Calculated properties

Crystal; Symmetry; System; Theory; O–S distance in the lowest-energy configuration found [Å]
Al; Fm-3m; O-S pair (interstitial O and S off-centre on a vacant Al site), 108-site supercell; r²SCAN; 3.01